[vdW-DF3-opt2] monoclinic ScSbSe3 (P21/m, monoclinic), biaxial ε∥ = -0.8%, (001) plane: computed minimum direct band gap = 0.861 eV
[BEEF-vdW] ZrMnGe (I4/mmm), +2.25% uniaxial strain along [001]: average volume per atom = 17 Å³/atom